DFT results

At the one-shot HSE06 on r2SCAN+rVV10 orbitals and geometries level, a substrate-free HfO2 film 6 cation layers thick, cut parallel to the (010) plane of the non-polar Pbcn crystal (indexed on a 4.9 × 5.7 × 5.2 Å cell, with 1 H2O taken up on each face per 25 Å² cell) (remark: the same calculation in r2SCAN+rVV10 missed its lab check; it may have no barrier to the lower form; only metastable) shows a specific surface energy (mean of both faces, relative to the crystal and free H2O at 0 K) of 0.6 J/m^2 and a reaction energy per H2O taken up by the bare film (negative if exothermic) of -1.226 eV.